Experimentally, undoped ZnSiAs2 (I-42d) has a band gap of 1.74 eV. DD-RSH-CAM gives a germanium-for-silicon substitution in chalcopyrite ZnSiAs2 (1 of 8 replaced) a calculated largest spacing between adjacent energy levels near the Fermi level of 1.663 eV and a calculated E_LUMO − E_HOMO of 1.663 eV.